DFT results

Crystal & Functional & Remark & Bond dissociation energy (BDE) at 0 K [eV] \\
\hline
the gas-phase dissociation InMe2(O2CH) → InMe(O2CH) + CH3 & ωB97M-V//ωB97X-D3(BJ) & not checked against measurements & 2.82 \\